Simulation summary

As measured, Pd (fcc, Fm-3m) has a mean surface energy of 2.1 J/m².
Q: What does GGA-PBEsol give for the (111) facet of Pd (13.7 Å thick film) (remark: doubtful: it includes the strain energy of another functional's geometry)?
A: The surface energy γ is 1.68 J/m^2.

Task: estimate the PBE+D3(BJ) result for the (11-20) facet of Mg2Sb3 in P-3m1, no. 164 (4.8 Å thick film) (remark: doubtful: it includes the strain energy of another functional's geometry).
Answer: surface energy γ 0.66 J/m^2

Task: estimate the LDA result for the (110) surface of FeNiS4 in P2/m (10.8 Å film) (remark: doubtful).
Answer: surface energy γ 0.66 J/m^2

As measured, Al2O3 (phase not stated) has a mean surface energy of 0.905 J/m² (face).
Q: What does GGA-PBE give for the (110) facet of θ-Al2O3 in C2/m, no. 12 (5.7 Å thick film)?
A: The surface energy γ is 1.42 J/m^2.

Task: estimate the r²SCAN result for the (100) facet of MnP-type FeP in Pnma, no. 62 (7.6 Å thick film) (remark: not the ground state; doubtful: it includes the strain energy of another functional's geometry).
Answer: surface energy γ 2.43 J/m^2

Task: estimate the SevenNet-l3i5 (machine-learned potential) result for the (0001) facet of hexagonal TaSi2 (8.7 Å thick film).
Answer: surface energy γ 1.69 J/m^2

Q: What does GGA-PBE give for the (010) facet of MgZn2S3 in Cm, no. 8 (5.7 Å thick film) (remark: doubtful: it includes the strain energy of another functional's geometry)?
A: The surface energy γ is 0.51 J/m^2.

Q: What does GGA-PBEsol give for the (010) facet of YScInN3 in Imm2, no. 44 (7.1 Å thick film) (remark: doubtful: it includes the strain energy of another functional's geometry)?
A: The surface energy γ is 1.17 J/m^2.

Task: estimate the GGA-PBE result for the (100) facet of Ca2CuO2Cl2 in I4/mmm, no. 139 (3.8 Å thick film).
Answer: surface energy γ 0.65 J/m^2

Task: estimate the LDA result for the (001) facet of Co5Ni in P2/m, no. 10 (6.0 Å thick film) (remark: doubtful: it includes the strain energy of another functional's geometry).
Answer: surface energy γ 2.85 J/m^2

Task: estimate the PBE+D3 result for the (11-20) surface of Cu2SnBi in P-6m2 (8.5 Å film) (remark: doubtful: it includes the strain energy of another functional's geometry).
Answer: surface energy γ 0.98 J/m^2

Q: What does SevenNet-l3i5 (machine-learned potential) give for the (010) surface of Zr2NiZnGe2 in Immm (3.8 Å film)?
A: The surface energy γ is 1.54 J/m^2.